Calculated properties

transition-state theory on rev-vdW-DF2//r²SCAN+rVV10 run on amorphous SiO2 slab with 4.1 Si-bound CH3 groups per nm² of surface, etch step (*O)3Si(CH3) + HF(g) + HF(g) → (*O)2SiF(CH3) + *OH + HF(g) (HF breaking the Si-O back bond, with a second HF as the proton's relay), reaction site: Si, initial bonds to O: 1.62, 1.64 and 1.67 Å, to C: 1.85 Å, bond broken: 1.62 Å, cell area: 1.45 nm² (remark: r2SCAN+rVV10 missed its lab check on barriers; may include the release of crowding strain; one patch of a glass that a learned potential made; one site of one small amorphous model) finished: common logarithm of the rate coefficient in s⁻¹ for crossing the barrier from the adsorbed state at 25 °C = 0.2, common logarithm of the rate coefficient in s⁻¹ for crossing the barrier from the adsorbed state at 250 °C = 4.7, common logarithm of the rate coefficient in s⁻¹ for crossing the barrier from the adsorbed state at 600 °C = 7.1